Calculated properties

interstitial H at the (011) twin boundary in monoclinic HfO2 (in charge state +1, with 1.13 nm² of boundary area per solute atom) was studied in DD-PBE0 (remark: not checked against measurements; no finite-size charge correction; the two grains differ in potential), where its segregation energy from an interstitial site in bulk HfO2 (negative if bound) (most stable site) equals -0.37 eV.